Computed values

RPBE gives Ir (No. 225) (triaxial tension, σ1 = σ2 = σ3) a σ_hyd (tensile, mean linear strain 0.8%) of 7.46 GPa, a σ_hyd (tensile, mean linear strain 2%) of 16.9 GPa, a σ_hyd (tensile, mean linear strain 4%) of 28.7 GPa and a σ_hyd (tensile, mean linear strain 6%) of 36.6 GPa.